First-principles data

With PBE, we obtain for Si2GeO6 in C2 (-1.5% uniaxial strain parallel to [100]) (remark: doubtful) a shortest Ge nearest-neighbour distance of 1.751 angstrom and a d_max from Ge to its first coordination shell of 1.754 angstrom.